Compound  Space group  System  Theory  Br off-centering distance d_off [Å]
C  Fd-3m  Br on C's site, charge +1  r2SCAN  0.28
wurtzite AlN  P63mc  Br on N's site, charge +2  r2SCAN  0.14